Computed values

- a bilayer of SnSSe (S-Sn-Se from the bottom) on SnSSe (Se-Sn-S from the bottom) in AcB AcB stacking, sites lettered from the bottom, anions in capitals: LDA (remark: not checked against measurements) energy of this stacking minus that of AcB CbA stacking -37.56 meV per unit cell, vertical distance between the nearest atomic planes of adjacent layers 2.617 Å, wavenumber of the rigid-layer shear mode 24.9 cm-1, rigid-layer breathing mode frequency 30.5 cm-1